Simulation summary

hydroxylated monoclinic ZrO2(-111), with 4.5 bridging OH per nm², C atom (in C12H33HfN4; bonded to 2 H, N and C; one of 4 alike) of reacted Hf(NEtMe)4 (turned into C12H33HfN4 (with H from the slab, on O and Zr)), coverage 0.75 per nm²
functional: PBEsol ΔSCF on r²SCAN+rVV10 geometries
remark: not checked against measurements; other products may be lower
carbon 1s core-electron binding energy shift (ΔCEBE) from C bonded to 2 H, N and C in gaseous tetrakis(ethylmethylamino)hafnium: -0.42 eV

the gas-phase reaction MoO2Br2 + SiH(NH2)3 → MoH(O)2Br + SiBr(NH2)3, second reactant: a molecular model of a hydride on nitride; surface modeled: silicon nitride
functional: ωB97M-V//ωB97X-D3(BJ) (ωB97X-V for some structures)
remark: not checked against measurements; another of the model's groups binds in the highest saddle, which may lie too low
H(TS) − H(separated reactants) at 298 K on the singlet (S = 0) surface: 19.9 kJ mol⁻¹

amorphous In-Ga-Zn oxide (In:Ga:Zn = 1:1:2), O atom (bonded to 2 In and 2 Zn; 2.81 Å from the defect) at interstitial H (charge +1; as a hydroxyl; nearest metals In at 2.5 Å, In at 2.6 Å, Zn at 2.7 Å, In at 2.8 Å and Zn at 2.8 Å)
functional: HSE06 on r²SCAN geometries
remark: such values missed their lab check; a learned potential made the glass
NQCC C_Q for ¹⁷O: -3.28 MHz

tetragonal SrTiO3 (space group I4/mcm), Cu on Ti's site, charge -2, spin 1/2, about C1 symmetry, nucleus: O with 1 Ti at 1.80 Å, 1 Cu at 2.07 Å and 4 Sr at 2.60 to 2.87 Å, 2.07 Å from the atom with the most spin
functional: HSE06
remark: some of the distortion may be the host's own
¹⁷O A_iso: -21.7 MHz
¹⁷O anisotropic hfi parameter (A∥ − a)/2: -4.81 MHz
oxygen-17 quadrupole coupling constant (QCC): -0.82 MHz
asymmetry parameter η: 0.30
N↑ − N↓ in the atom's Voronoi cell: 0.023 electrons
Ns↑ − Ns↓ in the atom's PAW sphere: 0.003 electrons

gas-phase reaction Rh(Me-amd)(CO)2 → Rh(CO)2 + Me-amd, Me-amd: N,N'-dimethylacetamidinate
functional: r²SCAN-D4//PBE0-D3(BJ)
remark: not checked against measurements
ΔH_298K of reaction: 368.1 kJ mol⁻¹

gas-phase reaction SiCl3(CH2CH2CH3) + Si(O)(OSiH3)3 → SiCl3(CH2CH2CH2) + Si(OH)(OSiH3)3, second reactant: a molecular model of a non-bridging oxygen, which is an Si-O radical; surface modeled: silica
functional: PW6B95-D3(BJ)//ωB97X-D3(BJ)
remark: not checked against measurements
298 K reaction enthalpy: -78.3 kJ mol⁻¹

a-InGaZnO4 at a low density of 5.24 g/cm³, O atom (bonded to 1 In and 2 Ga at 1.86 to 2.24 Å), defect-free, quenched sample 2
functional: r²SCAN
remark: such values missed their lab check; a learned potential made the glass
NQCC C_Q for ¹⁷O: 4.02 MHz
electric field gradient asymmetry parameter: 0.55

the transition state for diffusion of N into the Ru(0001) surface, 1.7 N atoms/nm², between its most stable site on the surface and that up to 2.15 Å deep
functional: rev-vdW-DF2
maximal displacement magnitude among host atoms: 0.89 Å
host-lattice strain energy: 2.16 eV

Ge(110) surface covered with adsorbed hydrogen, reaction H* + H* → H2(g) (recombinative desorption) at two bonded surface atoms (Ge-H and Ge-H), 1.36 nm² cell
functional: HSE06-D3(BJ)//r²SCAN+rVV10 with a CCSD(T) cluster correction
remark: r2SCAN+rVV10 missed its lab check on barriers
energy barrier: 2.70 eV
reverse activation energy from the adsorbed products: 1.32 eV

first transition state in the aqueous cleavage of the Si-N bond of Si(OPO(OH)2)(OH)2-NHSiH3 (a cluster model of nitride in phosphoric acid) by HF, 3 further explicit waters, etchant at 1 mol/L, associative path; at this point: Si-F forms
functional: ωB97M-V/SMD//B3LYP-D4
Si–N(leaving group) Wiberg bond index: 0.55
partial charge on the central Si from IAO population analysis: 1.90 e
net atomic charge of the leaving N from IAO population analysis: -0.96 e
WBI(Si–F, forming): 0.15

tetragonal (P42/nmc) Hf0.5Zr0.5O2 with Mg on 3.12% of the cation sites and compensating vacancies on 1.56% of the O sites, clamped to the polar phase's (001) plane at -1% biaxial strain, in its own lowest orientation, one quasi-random Zr16Hf15MgO63 cell
functional: r²SCAN
remark: the same calculation in r2SCAN+rVV10 missed its lab check
ΔE relative to the polar Pca2_1 film: 42.4 meV per formula unit

MoO2Cl2 adsorbed on the W(110)(2×1)-O surface with O in threefold hollows at 1/2 ML, coverage 0.88 per nm², reacted: split into MoO2Cl (on W) and Cl (on W), 1 Mo-Cl bond opened
functional: r²SCAN+rVV10
remark: not checked against measurements; other products may be lower
energy change on reactive adsorption of the gas-phase molecule (negative if exothermic): -2.81 eV

gaseous ICl, name: iodine monochloride
functional: binary-encounter-Bethe (BEB) theory on Hartree-Fock orbitals with an ωB97M-V threshold
remark: not checked against measurements
maximum total electron ionization cross section σ_max: 8.41 Å²
electron kinetic energy at the ionisation cross-section peak (E_peak): 60 eV

non-crystalline In–Ga–Zn oxide with [In]:[Ga]:[Zn] = 3:1:1, O atom (neighbours Ga at 1.95 Å (which has 4 O), In at 2.15 Å (5 O), In at 2.18 Å (5 O), In at 2.25 Å (6 O)), defect-free, quenched sample 4
functional: r²SCAN ΔSCF
remark: not checked against measurements; a learned potential made the glass
O 1s core-level shift (CLS) from the mean O binding energy in the pristine film: 0.71 eV

amorphous HfO2 with 6.7×10¹⁴ OH/cm², (dimethylamino)trimethylsilane adsorbed, 1.19 nm² cell, gas at 10 Pa
functional: transition-state theory on ωB97M-V//r²SCAN+rVV10
remark: not checked against measurements; one patch of a glass that a learned potential made
log₁₀ of the equilibrium fractional surface coverage of the undissociated molecule at 250 °C, reactions excluded: -3.7

splitting of a free SnFBr3 molecule into neutral SnFBr2 and Br fragments
functional: CCSD(T)//ωB97X-D3(BJ)
remark: not checked against measurements
dissociation energy at 0 K: 3.02 eV

SF4 adsorbed on the α-quartz SiO2 (0001) surface (9.7 geminal silanols nm⁻²), coverage 0.70 per nm², intact
functional: ωB97M-V//r²SCAN+rVV10
remark: the same calculation in r2SCAN+rVV10 missed its lab check
energy of adsorption, negative when adsorption is favorable: -0.34 eV

wurtzite aluminum nitride, complex of an Y-for-Al substitution and an Al monovacancy (YAl–VAl), net spin 2 μB at charge +1 and 3 μB at charge 0, in a metastable form at charge +1
functional: DD-r²SCAN
remark: the same atoms are lower as another defect; may be a broken-symmetry spin state; the spin is unsure
offset ΔQ of the potential energy curve minima for charge states +1 and 0: 2.09 amu^½ Å
ΔR_max between charge states +1 and 0: 0.19 Å

monoclinic arsenic tritelluride, C interstitial defect (C_i)
functional: HSE06
remark: a further charge may be stable; a lower state may be missing; this method missed its lab check
lowest value of q among the stable charge states: 0.00 e

non-crystalline In–Ga–Zn oxide with [In]:[Ga]:[Zn] = 1:3:2, O atom (neighbours Ga at 1.90 Å (which has 3 O), Ga at 1.91 Å (4 O), Zn at 2.17 Å (5 O), In at 2.19 Å (5 O); 2.96 Å from the defect) at an O vacancy (charge 0; the missing O was bonded to 1 In and 2 Ga; nearest metals Ga at 1.5 Å, Ga at 1.6 Å, In at 2.7 Å, Zn at 3.3 Å and In at 3.5 Å)
functional: LAK ΔSCF on r²SCAN geometries
remark: not checked against measurements; a learned potential made the glass
O 1s core-level shift (CLS) from the mean O binding energy in the pristine film: 0.28 eV

gaseous HfCp(NMe2)2⁺, singlet, cation of: (cyclopentadienyl)bis(dimethylamido)hafnium
functional: ωB97X-D3(BJ)
Hirshfeld charge on Hf: 0.81 e
Hirshfeld charge on the Cp ligand: 0.17 e
minimum Hirshfeld charge of any NMe2 ligand: -0.03 e
maximum dimethylamido ligand charge (Hirshfeld): 0.05 e

Al₇InN₈ (space group Cm, #8), substitutional bismuth impurity at the aluminum site, chemically ordered alloy, 2a site, 4 N neighbors, mean bond length 1.91 Å
functional: r²SCAN with HSE06 band edges
remark: a charge may not be stable
lowest value of q among the stable charge states: -1 e

gas-phase ion-pair formation e⁻ + Hf(NHMe)(OMe)3 → Hf(OMe)3⁺ + NHMe⁻ + e⁻
functional: ωB97M-V//ωB97X-D3(BJ)
remark: not checked against measurements
thermodynamic energy threshold E_thr at 0 K: 9.73 eV

bridged organosilica glass (SiCOH) with 25% CH2 and 75% O bridges (simulated as Si32C16O48H32), reaction Si-O + NH3 → Si-NH2 + H-O of one molecule with one Si-O bond, at one 1.62 Å bond picked for a low transition state, with the attacked Si bonded to 4 O, and the leaving O to 2 Si at an angle of 135° to the bond, with the molecule beside it, before it reacts
functional: r²SCAN+rVV10
remark: the glass is a bond-switching model
leaving-group distance d(Si–O_lg) at the attacked Si: 1.66 Å
separation between the Si under attack and the incoming molecule's N: 2.05 Å
distance between the N of the molecule and the transferred H: 1.02 Å
interatomic distance between the departing O and the migrating H: 2.59 Å

clean Mo(110), reaction Hf(NMe2)4 → C8H23HfN4* + H* (by C-H scission; Hf(NMe2)4 = tetrakis(dimethylamido)hafnium) at a full inhibitor layer of ethanol (bound by EtOH → C2H5O* + ½ H2; 5.9 per nm²), 1.54 nm² cell
functional: r²SCAN+rVV10
remark: an unconfirmed saddle
qB(reacting Mo, TS) from Bader charge analysis: 0.29 e
qB(reacting C, TS) from Bader charge analysis: 0.21 e
qB(reacting H, TS) from Bader charge analysis: -0.21 e

gas-phase dissociation Ru(dmbd)(CO)2⁻ → Ru(CO)2⁻ + dmbd, dmbd: 2,3-dimethylbutadiene
functional: ωB97M-V//ωB97X-D3(BJ)
remark: not checked against measurements
0 K dissociation energy: 2.72 eV

bixbyite indium(III) oxide (space group Ia-3), Mg-for-In substitution (MgIn), charge 0, spin 1/2, on the In site with 6 O at a mean 2.19 Å, about C2 symmetry, nucleus: O with 1 Mg at 2.09 Å and 3 In at 2.22 to 2.49 Å, with the most spin, mean of 2 alike
functional: r²SCAN on HSE06 geometries
remark: a lower, rearranged state exists
oxygen-17 quadrupole coupling constant (QCC): -6.80 MHz
N↑ − N↓ in the atom's Voronoi cell: 0.443 electrons

cubic aluminum arsenide, C-for-Al substitution (CAl), charge -1
functional: GGA-PBEsol
remark: from a small supercell, whose images affect the defect strongly
C–As interatomic distance (4 closest As neighbours): 2.18 Å
harmonic carbon–arsenic stretch constant for the 4 closest arsenic atoms: 3.2 eV/Å²

Si (space group Fd-3m), Pt on Si's site at the Frank partial of interstitial type, Burgers vector 1/3⟨111⟩, line along ⟨110⟩, fault plane (111), core structure: 5/7 ring, with every atom fourfold, one defect per 15.4 Å of line
functional: r²SCAN
remark: this method missed its lab check
segregation energy to the dislocation for charge state 0, sign chosen so that positive means attraction: 1.42 eV
segregation energy to the dislocation for charge state -1, sign chosen so that positive means attraction: 1.66 eV

amorphous Al2O3 with 7.2×10¹⁴ OH/cm², Mo(C6H6)2 adsorbed on a full inhibitor layer of bis(dimethylamino)dimethylsilane (bound by SiMe2(NMe2)2 + H* → SiC4H12N* + C2H7N; 1.8 per nm²), 1.11 nm² cell
functional: transition-state theory on r²SCAN+rVV10
remark: not checked against measurements; a structure isn't fully relaxed; one patch of a glass that a learned potential made; the slab has a lower form; with estimated vibrations
Arrhenius desorption activation energy of the intact molecule at 250 °C: 0.51 eV
log10(ν_des / s⁻¹) for desorption of the intact molecule at 250 °C: 16.4
common logarithm of k_des in s⁻¹ for the molecularly adsorbed species leaving intact at 150 °C: 10.3
common logarithm of k_des in s⁻¹ for the molecularly adsorbed species leaving intact at 250 °C: 11.5
common logarithm of k_des in s⁻¹ for the molecularly adsorbed species leaving intact at 350 °C: 12.3

4H-silicon carbide (space group P6_3mc), C monovacancy (VC), on the quasi-cubic site of C, net spin 0 μB at charge +2 and 1 μB at charge +1
functional: HSE06 + one-dimensional multiphonon theory
remark: the carrier changes its orbital on the way; such values missed their lab check badly, and real capture can be far faster
hole capture cross section by direct multiphonon emission at 300 K for the defect in charge state +1: 2.8e-21 cm²
hole capture cross section by direct multiphonon emission at 150 K for the defect in charge state +1: 1.2e-22 cm²
hole capture cross section by direct multiphonon emission at 450 K for the defect in charge state +1: 2.6e-20 cm²
direct multiphonon rate coefficient for hole capture at T = 300 K into the defect with initial charge q = +1: 2.6e-14 cm³/s
activation energy of the hole capture cross section near 300 K for charge state +1: 0.14 eV

c-boron nitride, H-for-N substitution (HN), charge -2, H relaxed off the site, like an interstitial beside a vacancy, no free-carrier scattering
functional: HSE06 (partly with r²SCAN force constants) + T-matrix and Boltzmann transport
remark: the same calculation in r2SCAN missed its lab check on dopants that give free carriers; the defect's scattering is probably a little low; from a small supercell, whose images affect the defect strongly
n_defect for a 10% reduction in κL at 300 K: 5e+18 per cm³
n_defect for a 50% reduction in κL at 300 K: 6.5e+19 per cm³